Computed values

We ran r2SCAN on orthorhombic ZrLa2S5 (Pnma) and found that its avg. Bader vol. (La) is 20.0 Å3, its avg. Bader vol. (Zr) is 12.6 Å3 and its avg. Bader vol. (S) is 25.0 Å3.
When tetragonal Sc2Ra3S6 (I4/mmm) is calculated with HSE06, the calculated electronic band gap is 2.0 eV.
When monoclinic Sn2PtNiZr2 (Pm) is calculated with r2SCAN, the E_form is -0.9 eV atom⁻¹.
We ran r²SCAN+U on monoclinic ULiRbBr5 (C2/c) and found that its mean Bader charge on rubidium atoms is 0.88 e, its mean Bader charge on lithium atoms is 0.90 e, its mean Bader charge on uranium atoms is 2.04 e and its mean Bader charge on bromine atoms is -0.76 e.